Crystal  Symmetry  Case  Method  Theoretical energy band gap [eV]
monoclinic Sn2SSe3  #8  -  HISS  1.72
hexagonal Nb2Ni3Al  #194  -  HSE06  0.00
matlockite-type BaFI  #129  -  BLYP  3.98
rhombohedral LaRh2CoGa4  #166  -  PBEsol  0.00
Co3RuNi4Si4  Pm  -  r2SCAN  0.00
orthorhombic Sr4SiGeO8  #22  -  HSE06  5.34
FeCo3Ni2  C2/m  (100) surface, 10.4 Å film  HSE12s  0.00
CsAcS2  R-3m  -  r2SCAN+rVV10  2.95
BiTeS  C2/m  (010) surface, 4.3 Å film  rMS-RPBEl  0.41
monoclinic In2Ga2SSe3  #6  -  mTASK  2.11
tetragonal HfTiCu (110)  #107  4.3 Å film  HSE06  0.00
monoclinic Cd4HgS4Te (010)  #8  6.3 Å film  HSE06  2.35
ZrTiSi  -  thin film exposing the (001) face, about 7 Å thick (on the ordered crystal's own axes), with Nb for the outermost Zr  HSE06  0.00
tetragonal FrCdP (101)  #129  8.0 Å film  HSE06  0.67
tetragonal Cs10AgAuO4Te2  #139  -  PBE0  2.89
Cd2SeTe  I-42d  -  HSE06  1.44